Computed values

reaction Mo(CH2CHCH2)Cp(CO)2* → MoCp(CO)2* + CH2CHCH2* on Mo(110) precovered with 9.1 CO per nm², periodic surface cell of 1.75 square nanometres / rev-vdW-DF2 (remark: this method missed its lab check on clean surfaces' barriers; the barrier may be far too high, as the path may not begin at the reactant's lowest pose; the clean surface's value is doubtful) / transition-state energy relative to that on the clean surface, both referenced to the gas phase: 3.18 eV
reaction SiH2Cl2* → SiH2Cl* + Cl* on Si-terminated C54-TiSi2(111) precovered with 3.9 (Cp) per nm², periodic surface cell of 1.82 square nanometres / RPBE//rev-vdW-DF2 (remark: the layer has a lower arrangement that the search missed; the barrier may be too high, as the path starts above the reactants' lowest state; only an estimate, as no saddle converged; it binds differently on the clean surface; the clean surface's cell may differ in width; the clean surface's value is doubtful; further bonds break past the saddle) / transition-state energy relative to that on the clean surface, both referenced to the gas phase: 1.17 eV
the reaction H2* → 2 H* on Ir(211) precovered with 2.2 (MeCp) per nm², 1.82 nm² cell / rev-vdW-DF2 (remark: this method missed its lab check on clean surfaces' barriers; the barrier may be too high, as the path starts above the reactants' lowest state; the saddle is mainly another motion than the bond's breaking; the clean surface's value is doubtful; the clean surface's cell may differ in width) / transition-state energy relative to that on the clean surface, both referenced to the gas phase: 0.35 eV
surface reaction Si2Cl6* → SiCl2SiCl3* + Cl* over NiSi(111) (Ni/Si termination) at an iPr-amd coverage of 1.3 per nm², 1.54 nm² cell, iPr-amd: N,N'-diisopropylacetamidinate / rev-vdW-DF2 (remark: this method missed its lab check on clean surfaces' barriers; the clean surface's cell may differ in width) / transition-state energy relative to that on the clean surface, both referenced to the gas phase: 0.01 eV
ALD surface step RuCl2(CO)3* + Al* → RuCl(CO)3* + AlCl* on Ru(0001) with 13.2 nm⁻² of preadsorbed Al, periodic surface cell of 1.59 square nanometres / RPBE//rev-vdW-DF2 (remark: the surface itself rearranges; the search may have missed a lower arrangement of the layer; only an estimate, as no saddle converged; the clean surface's cell may differ in width) / transition-state energy relative to that on the clean surface, both referenced to the gas phase: 0.23 eV
Si3H8* → SiH3SiH2SiH2* + H* step on Si-terminated NbSi2(10-12) at a CH3O precoverage of 7.8 nm⁻², periodic surface cell of 1.53 square nanometres / RPBE//rev-vdW-DF2 (remark: the barrier may be too high, as the path starts above the reactants' lowest state; the surface itself rearranges; the layer rearranges into a higher form than its reference, and a lower one may exist; it binds differently on the clean surface) / transition-state energy relative to that on the clean surface, both referenced to the gas phase: 3.10 eV
elementary step Rh(CH2CHCH2)3* → Rh(CH2CHCH2)2(CH2CHCH)* + H* on CH2CHCH2-covered Rh(111) with 1.9 preadsorbed CH2CHCH2 per nm², periodic surface cell of 1.57 square nanometres / optB88-vdW//rev-vdW-DF2 (remark: the same calculation in rev-vdW-DF2 missed its lab check on clean surfaces' barriers; the barrier may be far too high, as the path may not begin at the reactant's lowest pose; the clean surface was searched harder than the layer) / transition-state energy relative to that on the clean surface, both referenced to the gas phase: 0.10 eV
dissociation of CH2N* into HCN* and H* on the Si-terminated Mo3Si(110) surface precovered with 17.7 Si atoms/nm², periodic surface cell of 1.35 square nanometres / optB88-vdW//rev-vdW-DF2 (remark: the same calculation in rev-vdW-DF2 missed its lab check on clean surfaces' barriers; the surface itself rearranges; the search may have missed a lower arrangement of the layer) / transition-state energy relative to that on the clean surface, both referenced to the gas phase: 0.11 eV
reaction AlH3(N(CH3)3)* → AlH2(N(CH3)3)* + H* on Al-terminated γ-TiAl(110) precovered with 7.3 Br per nm², periodic surface cell of 1.37 square nanometres / RPBE//rev-vdW-DF2 (remark: the layer has a lower arrangement that the search missed; the surface itself rearranges; counts from the reactant's rearranged layer; the top may be too high, as its layer is in a higher form than the reactant's; may include a further rebuilding of the surface; it binds differently on the clean surface) / transition-state energy relative to that on the clean surface, both referenced to the gas phase: 0.25 eV
splitting of adsorbed MoF5 into adsorbed MoF4 and one F adatom on the Si-terminated (112) face of tetragonal MoSi2 precovered with fluorine at an areal density of 14.5 atoms/nm², periodic surface cell of 1.24 square nanometres / r2SCAN+rVV10//rev-vdW-DF2 (remark: the same calculation in rev-vdW-DF2 missed its lab check on clean surfaces' barriers; the layer has a lower arrangement that the search missed; the surface itself rearranges; counts from the reactant's rearranged layer; the top may be too high, as its layer is in a higher form than the reactant's; may include a further rebuilding of the surface; it binds differently on the clean surface) / transition-state energy relative to that on the clean surface, both referenced to the gas phase: 3.11 eV
the reaction SiH2Cl2* → SiHCl2* + H* on Co/Si-terminated CoSi(100) precovered with 3.2 Me-amd per nm², 1.56 nm² cell, Me-amd: N,N'-dimethylacetamidinate / rev-vdW-DF2 (remark: this method missed its lab check on clean surfaces' barriers; the layer has a lower arrangement that the search missed; only an estimate, as no saddle converged; it binds differently on the clean surface; the clean surface's cell may differ in width; the top lies below the separated reactants or products) / transition-state energy relative to that on the clean surface, both referenced to the gas phase: 0.87 eV
Ir(CO)* → Ir* + CO* (IrSi(011), b < a < c, Si-terminated, precovered with 15.3 Si nm⁻²), periodic surface cell of 1.57 square nanometres / r2SCAN+rVV10//rev-vdW-DF2 (remark: the same calculation in rev-vdW-DF2 missed its lab check on clean surfaces' barriers; the barrier may be far too high, as the path may not begin at the reactant's lowest pose; the surface itself rearranges; the layer is metastable; only an estimate, as no saddle converged) / transition-state energy relative to that on the clean surface, both referenced to the gas phase: -2.32 eV